{"formula": "δ-AuSn", "case": "+2% uniaxial deformation along [1-100], cell otherwise fixed", "xc": "PET-OMAD-S (machine-learned potential)", "E_strain [meV atom⁻¹]": 2.900, "uniaxial normal stress (compression negative) [GPa]": 2.071}
{"formula": "ordered Mg0.25Zn0.75O", "sg": "P-43m", "case": "ε_[001] = +1.5%, uniaxial", "xc": "PET-MAD-S 1.6+D3(BJ) (machine-learned potential)", "E_strain [meV atom⁻¹]": 0.468, "uniaxial normal stress (compression negative) [GPa]": 0.866}
{"formula": "Fe2O3", "sg": "R-3c", "case": "+1.5% biaxial strain in the (10-10) plane", "xc": "MACE-MPA-0 (machine-learned potential)", "E_strain [meV atom⁻¹]": 4.058, "mean biaxial stress (tension positive) [GPa]": 4.051}
{"formula": "alpha-Ti", "sg": "P63/mmc", "case": "ε_[11-20] = +3%, uniaxial", "xc": "PET-OMat-S (machine-learned potential)", "E_strain [meV atom⁻¹]": 7.250, "uniaxial normal stress (compression negative) [GPa]": 3.490}
{"formula": "rhombohedral Sb", "sg": "R-3m", "case": "-2% biaxial strain in the (0001) plane", "xc": "PBEsol", "E_strain [meV atom⁻¹]": 6.494, "mean biaxial stress (tension positive) [GPa]": -1.696}
{"formula": "Sc2Ge2Te5", "sg": "P-3m1", "case": "ε_[1-100] = +2%, uniaxial", "xc": "rev-vdW-DF2", "E_strain [meV atom⁻¹]": 2.237, "uniaxial normal stress (compression negative) [GPa]": 1.285}
{"formula": "BaCl2", "sg": "P-62m", "case": "ε_[0001] = -1%, uniaxial", "xc": "CHGNet 0.3.0 (machine-learned potential)", "E_strain [meV atom⁻¹]": 0.200, "uniaxial normal stress (compression negative) [GPa]": -0.214}
{"formula": "ordered Ba0.5Ca0.5F2", "sg": "R-3m", "case": "(0001)-plane biaxial strain: +1%", "xc": "PET-MAD-S 1.6 (machine-learned potential)", "E_strain [meV atom⁻¹]": 1.153, "mean biaxial stress (tension positive) [GPa]": 1.101}
{"formula": "In5N2P2As", "sg": "I-4m2", "case": "(001)-plane biaxial strain: +1%", "xc": "PBEsol", "E_strain [meV atom⁻¹]": 1.225, "mean biaxial stress (tension positive) [GPa]": 0.957}
{"formula": "ordered Ge1.5Si1.5N4", "sg": "Pm", "case": "(001) biaxial strain, ε_∥ = +1.6%, ε_⊥ = 0", "xc": "PET-OMAD-S (machine-learned potential)", "E_strain [meV atom⁻¹]": 8.686, "mean biaxial stress (tension positive) [GPa]": 7.398}
{"formula": "Ga3AlN4", "sg": "P-43m", "case": "+3% biaxial strain in the (110) plane, other dimensions held", "xc": "PBE", "E_strain [meV atom⁻¹]": 27.85, "mean biaxial stress (tension positive) [GPa]": 11.93}
{"formula": "Cu2WS4", "case": "free-standing 2D crystal, in-plane strain: +1%, biaxial", "xc": "r2SCAN", "E_strain [meV atom⁻¹]": 1.421, "average in-plane stress σ_2D (+ tensile, − compressive) [N/m]": 0.577}
{"formula": "Ba2SrTi3O9", "sg": "Cm", "case": "-0.5% biaxial strain in the (001) plane", "xc": "rigid-ion Morse (force field)", "remark": "doubtful", "E_strain [meV atom⁻¹]": 0.751, "mean biaxial stress (tension positive) [GPa]": -1.934}
{"formula": "brannerite-type ZnV2O6", "sg": "C2/m", "case": "(001)-plane biaxial strain: -0.8%", "xc": "r2SCAN", "E_strain [meV atom⁻¹]": 1.107, "mean biaxial stress (tension positive) [GPa]": -1.822}
{"formula": "CdZnSnO4", "sg": "Imma", "case": "(010)-plane biaxial strain: +0.8%", "xc": "PET-MAD-S 1.6 (machine-learned potential)", "E_strain [meV atom⁻¹]": 1.157, "mean biaxial stress (tension positive) [GPa]": 1.800}
{"formula": "BeBrCl", "sg": "Ima2", "case": "ε_[001] = +2%, uniaxial", "xc": "r2SCAN+D3(BJ)", "E_strain [meV atom⁻¹]": 0.201, "uniaxial normal stress (compression negative) [GPa]": 0.203}